Computed values

formula & symmetry & case & theory & remark & result \\
\hline
Ge2Ni2Pr & I4/mmm & (001) surface plane, top layer half a plane of Pr, then Ge & r2SCAN meta-GGA & - & work function φ 2.45 eV \\
tetragonal LaNbO4 & - & Vac_La center & r2SCAN with HSE06 band edges & further charges may be stable & ZPL of the conduction-band-to-defect transition (initial charge state -2) 4.27 eV; structural relaxation energy after a defect of charge -2 captures an electron 1.11 eV; ⟨ħω⟩ (e⁻ capture, initial q = -2) 58 meV; Huang–Rhys factor S (lower bound, electron capture, q = -2) 19.1; classical energy barrier to non-radiative electron capture by the defect in charge state -2 2.26 eV; peak photon energy emitted if electron capture by the -2 charge state is radiative 3.17 eV \\
alpha-Al2O3 & R-3c & Zn_Al–Ca_Al complex & HSE06 hybrid DFT & - & spin magnetic moment in the 0 charge state 0 Bohr magnetons; spin magnetic moment in the -1 charge state 1 Bohr magnetons; spin magnetic moment in the -2 charge state 0 Bohr magnetons \\
ScNi2In & Fm-3m & (111) surface, ending in half a plane of Ni over Sc & r2SCAN meta-GGA & - & work function φ 3.58 eV \\
La3NbO7 & C2221 & (011) surface, ending in O over O and O, from the bulk band edges & HSE06 hybrid DFT & - & conduction band minimum below the vacuum level 2.18 eV \\
AlB2O6Sc & R-3 & (10-14) surface plane, top layer O, then O and B & r2SCAN meta-GGA & - & surface energy σ 0.99 J/m² \\
Al2Pt3Sr & P6/mmm & (11-21) surface plane, top layer half a plane of Pt, then SrPt2Al2 & r2SCAN meta-GGA & - & Pt surface-atom displacement along the outward normal, referenced to the slab center -0.44 angstrom \\
C2H10As2N2O4 & C2/c & F_O center, 8f site at (0.16, 0.5, 0.52), in equilibrium with the host's decomposition products & r2SCAN+rVV10 with HSE06 band edges & - & ΔHf (EF = E_VBM + Eg/2) 1.43 eV \\
orthorhombic FeO3Y & Pnma & (001) surface plane, top layer 2 O, then O & r2SCAN+U & - & average surface stress (fxx + fyy)/2 (positive in tension) 2.3 N/m \\
Mg3TeO6 & R3 & interstitial H & r2SCAN with HSE06 band edges & - & PL band width W(300 K) for hole capture by the 0 state 0.82 eV \\
Co2Fe0.75Hf0.25Al & Fm-3m & random solid solution & r2SCAN meta-GGA & - & ΔHf -0.40 eV atom⁻¹ \\
PbPtF6 & R-3m & (11-20) surface, ending in 2 F over PbPtF2, from the bulk band edges & r2SCAN meta-GGA & - & conduction band minimum below the vacuum level 6.04 eV \\
K4Mo4O16Th & I41/a & (001) surface plane, top layer 2 O, then 2 O and 4 O, from the bulk band edges & r2SCAN meta-GGA & - & conduction band minimum below the vacuum level 3.18 eV \\
Ag2Ba5 & C2/c & (100) surface plane, top layer half a plane of Ba, then Ba and Ag & r2SCAN meta-GGA & - & work function φ 2.40 eV \\
cubic O3Sc2 & - & Mg_Sc–Mg_Sc complex & r2SCAN meta-GGA & - & metastable (-1/0) defect level above the top of the valence band 0.55 eV; metastable (-2/-1) defect level above the top of the valence band 0.52 eV \\
Hg0.367Ge0.633Te & R3m & random solid solution & r2SCAN+rVV10 & - & mean separation between nearest-neighbor germanium and tellurium atoms 3.00 angstrom; mean separation between nearest-neighbor mercury and tellurium atoms 3.07 angstrom \\